Simulation summary

| crystal | functional | remark | DC dielectric constant |
|---|---|---|---|
| amorphous Zr90Sr10 oxide | DFT (r2SCAN) | a learned potential made the glass | 21.9 |
| a-ZrAlOx (Zr:Al = 66:34) | DFT (r2SCAN) | a learned potential made the glass | 19.5 |
| a-Si-Al-Sr-O-N (cation ratio Si:Al:Sr = 51:38:11, N/(N+O) = 0.41) | DFT (r2SCAN) | a learned potential made the glass | 8.26 |
| a-Si-O-N (N/(N+O) = 0.87) | DFT (r2SCAN) | a learned potential made the glass | 8.03 |
| amorphous titanium hafnium oxide (Ti0.91Hf0.09O2) | DFT (r2SCAN) | a learned potential made the glass | 28.2 |
| a-ZrTaTiOx (Zr:Ta:Ti = 59:34:7) | DFT (r2SCAN) | a learned potential made the glass | 23.0 |
| amorphous Ti88Pb12 oxide | DFT (r2SCAN) | a learned potential made the glass | 29.4 |
| amorphous Y59Hf25Zr16 oxide | DFT (r2SCAN) | a learned potential made the glass | 19.1 |
| amorphous Ge38S33Te29 | DFT (r2SCAN) | a learned potential made the glass | 16.1 |
| a-SiBOx (Si:B = 88:12) | DFT (r2SCAN) | a learned potential made the glass | 3.53 |
| a-LaAlZrScOx (La:Al:Zr:Sc = 49:23:16:12) | DFT (r2SCAN) | a learned potential made the glass | 22.2 |
| amorphous aluminum scandium oxide (Sc/(Al+Sc) = 0.49) | DFT (r2SCAN) | a learned potential made the glass | 14.6 |
| a-TaGeBiOx (Ta:Ge:Bi = 75:19:6) | DFT (r2SCAN) | a learned potential made the glass | 14.9 |
| amorphous Sn57Zn35In8 oxide | DFT (r2SCAN) | a learned potential made the glass | 14.9 |
| a-AlZrTiOx (Al:Zr:Ti = 69:21:10) | DFT (r2SCAN) | a learned potential made the glass | 13.0 |
| amorphous As22Te50S22Se6 | DFT (r2SCAN) | a learned potential made the glass | 19.5 |
| a-SiAlLaOx (Si:Al:La = 82:10:8) | DFT (r2SCAN) | a learned potential made the glass | 5.40 |
| amorphous Si78Mg13Al9 oxide | DFT (r2SCAN) | a learned potential made the glass | 4.80 |
| a-Ge–As–Te (25 at.% Ge, 38 at.% As and 37 at.% Te) | DFT (r2SCAN) | a learned potential made the glass | 20.3 |
| a-TaLaHfOx (Ta:La:Hf = 64:31:5) | DFT (r2SCAN) | a learned potential made the glass | 21.0 |
| a-SnGeInOx (Sn:Ge:In = 56:29:15) | DFT (r2SCAN) | a learned potential made the glass | 12.6 |
| amorphous Zr58Ta42 oxide | DFT (r2SCAN) | a learned potential made the glass | 21.1 |
| a-BBaZrOx (B:Ba:Zr = 62:33:5) | DFT (r2SCAN) | a learned potential made the glass | 9.06 |
| amorphous aluminum lanthanum oxide (Al0.78La0.22O1.5) | DFT (r2SCAN) | a learned potential made the glass | 12.3 |